- Ga(CH3)3 on bare Ir(111), coverage 0.98 × 10¹⁴ cm⁻², molecular state: r²SCAN+rVV10 (remark: at best metastable, as a reacted form is lower in r2SCAN+rVV10) min. d(H–Ir), adsorbate H to surface Ir 1.97 angstrom, largest change in Ga–C bond distance upon adsorption 0.043 angstrom, largest change in C–H bond distance upon adsorption 0.039 angstrom